Computed values

HSE06 run on Fr2NaFeCl6 (Fm-3m), (110) surface, 11.0 Å film finished: γ_surf = 0.19 J m⁻²